Crystal	Case	Method	Remark	Result
pristine TiN(100)	C atom (in C5H2F5O2; bonded to 2 F and C) of reacted hexafluoroacetylacetone (enol) (split into C5H2F5O2 (on Ti) and F (on Ti)), surface coverage 0.86 nm⁻²	RPBE ΔSCF on r2SCAN+rVV10 geometries	its lab check passed, but had no case like this; other products may be lower	C 1s core-level binding energy relative to EF (calibrated against one experimental peak) 288.52 eV
clean Mo(110)	C atom (bonded to 3 H and C) of intact adsorbed MeCHO, surface coverage 0.89 nm⁻²	RPBE ΔSCF on r2SCAN+rVV10 geometries	-	C 1s core-level binding energy relative to EF (calibrated against one experimental peak) 284.73 eV
bare amorphous InGaZnO4	C atom (bonded to 3 H and N; one of 2 alike) of intact adsorbed SiH3(NMe2), coverage 0.86 per nm²	PBEsol ΔSCF on r2SCAN+rVV10 geometries	its lab check passed, but had no case like this; one small patch, and a learned potential made the glass; at best metastable, as a reacted form is lower	C 1s XPS peak position on a binding-energy scale zeroed at the adsorbate-free surface's vacuum level and calibrated with one measured line 291.10 eV
dried amorphous SiO2 surface with strained, exposed Si and a free OH density of 1.4 nm⁻²	C atom (in C3H7Cl2Si; bonded to 3 H and C) of reacted Si(nPr)Cl3 (split into C3H7Cl2Si (on O) and Cl (on Si)), surface coverage 0.69 nm⁻²	PBEsol ΔSCF on r2SCAN+rVV10 geometries	its lab check passed, but had no case like this; one small patch, and a learned potential made the glass; the surface is metastable, as it has a lower form; other products may be lower	C 1s XPS peak position on a binding-energy scale zeroed at the adsorbate-free surface's vacuum level and calibrated with one measured line 290.44 eV
Si(100)-(2×1):H with H–Si–Si–H dimers	C atom (in C9H24HfN3; bonded to 2 H, N and C; one of 3 alike) of the adsorbed product of the step Si-H* + Hf(NEtMe)4 → Si-Hf(NEtMe)3* + HNEtMe, surface coverage 0.85 nm⁻²	HSE06 ΔSCF on r2SCAN+rVV10 geometries	its lab check passed, but had no case like this; the product may have lower forms	C 1s XPS peak position on a binding-energy scale zeroed at the adsorbate-free surface's vacuum level and calibrated with one measured line 290.81 eV
surface-hydroxylated (0001) α-Al2O3 (areal density of bridging OH = 15.3 nm⁻²)	C atom (in a molecule with no bond to the surface; bonded to 2 H, O and C) of intact adsorbed EtOH, surface coverage 0.73 nm⁻²	HSE06 ΔSCF on r2SCAN+rVV10 geometries	-	C 1s XPS peak position on a binding-energy scale zeroed at the adsorbate-free surface's vacuum level and calibrated with one measured line 291.25 eV
OH-terminated m-HfO2(-111) (terminal OH: 2.3 nm⁻², bridging OH: 2.3 nm⁻²)	C atom (in C9H17HfN2; bonded to 3 H and N; one of 4 alike) of the adsorbed product of the step O-H* + HfCp(NMe2)3 → O-Hf(C5H5)(NMe2)2* + HNMe2, surface coverage 0.76 nm⁻²	r2SCAN ΔSCF on r2SCAN+rVV10 geometries	its lab check passed, but had no case like this; the product may have lower forms	C 1s XPS peak position on a binding-energy scale zeroed at the adsorbate-free surface's vacuum level and calibrated with one measured line 290.23 eV
β-Si3N4(0001) with 6.0 NH2 and 6.0 NH per nm²	C atom (in a molecule with no bond to the surface; bonded to 3 H and C) of intact adsorbed acetic acid, coverage 0.67 per nm²	HSE06 ΔSCF on r2SCAN+rVV10 geometries	its lab check passed, but had no case like this	C 1s XPS peak position on a binding-energy scale zeroed at the adsorbate-free surface's vacuum level and calibrated with one measured line 289.72 eV